Simulation summary

[DFT-r2SCAN] Mg3 S2 Se1 (space group #9), neutral selenium on the sulfur site (SeS) (site 2 of 2), 72-atom cell, from the pure elements: defect formation energy = 0.42 eV
[DFT-r2SCAN] Mo6SnSe8 (space group R-3), neutral Mo interstitial, 30-atom cell, from the pure elements: defect formation energy = 1.17 eV
[DFT-r2SCAN] Al1 As2 In4 P3 (space group #44), neutral aluminum on the phosphorus site (AlP) (next to 4 In), 30-atom cell, from the pure elements (remark: doubtful): defect formation energy = 2.99 eV
[vdW-DF] Co1 Rh1 Si2 Sr2 (space group #115), neutral cobalt-site vacancy (VCo), 24-atom cell, from the pure elements (remark: doubtful: it includes the strain energy of another functional's geometry): defect formation energy = 1.88 eV
[BLYP] Al3 Ba2 Ge4 Mg1 (space group #115), neutral germanium-site vacancy (VGe) (site 2 of 3), 30-atom cell, from the pure elements (remark: doubtful: it includes the strain energy of another functional's geometry): defect formation energy = 0.19 eV
[DFT-PBEsol] Ca1 Ge2 Pd1 Rh1 (space group #119), neutral rhodium on the germanium site (RhGe), 25-atom cell, from the pure elements: defect formation energy = 1.31 eV
[DFT-PBEsol] Cs1 K2 O8 P2 Yb1 (space group #164), neutral potassium-site vacancy (VK), 28-atom cell, from the pure elements (remark: doubtful: the result may have an error that comes from the set-up or the analysis): defect formation energy = 4.71 eV
[DFT-HSE06] Mo5 W3 (space group #229), neutral carbon in an interstitial position (C_i), 32-atom cell, W-rich (remark: doubtful: it includes the strain energy of another functional's geometry): defect formation energy = 1.82 eV
[DFT-PBEsol] C3 Hf2 N1 Ti2 (space group #166), neutral hafnium-site vacancy (VHf), 32-atom cell, from the pure elements: defect formation energy = 8.76 eV
[DFT-HSE06] Ag2Te3Mo3O16 (space group C2), neutral O vacancy (site 6 of 8), 24-atom cell, from the pure elements (remark: doubtful: it includes the strain energy of another functional's geometry): defect formation energy = 2.38 eV
[r²SCAN+D3(BJ)] Au1 La2 Li1 O2 Te2 (space group #115), neutral lanthanum on the gold site (LaAu), 32-atom cell, from the pure elements (remark: doubtful: it includes the strain energy of another functional's geometry): defect formation energy = -0.93 eV
[rVV10] Al3AsSb2 (space group P63mc), neutral Sb interstitial, 48-atom cell, from the pure elements (remark: doubtful: it includes the strain energy of another functional's geometry): defect formation energy = 3.23 eV
[PET-OMat-S (machine-learned potential)] Al1 Fe1 Mn1 Mo1 V1 (space group #160), neutral manganese-site vacancy (v_Mn), 35-atom cell, from the pure elements: defect formation energy = 1.78 eV
[DFT-PBEsol] Al1 Cu1 Mg3 Pd1 Y3 (space group #143), neutral palladium on the magnesium site (PdMg), 27-atom cell, from the pure elements: defect formation energy = -0.78 eV
[PET-OMat-S (machine-learned potential)] C1 Mo6 N3 Ti2 (space group #5), neutral molybdenum-site vacancy (VMo) (next to 3 N), 36-atom cell, from the pure elements: defect formation energy = 1.53 eV
[DFT-r2SCAN] Ti8CN3 (space group P-4m2), neutral Ti vacancy (site 1 of 4), 24-atom cell, from the pure elements: defect formation energy = 3.86 eV